Simulation summary

r²SCAN+rVV10 predicts that butylsilane adsorbed on a-SiO$_2$ slab with 4.1 surface OH per nm² (simulation cell cross-section 1.45 nm²) (remark: one patch of a glass that a learned potential made; the slab has a lower form) has a minimum adsorbate–surface H–H distance of 1.78 Å and a net Bader charge of the adsorbed molecule of 0.04 e.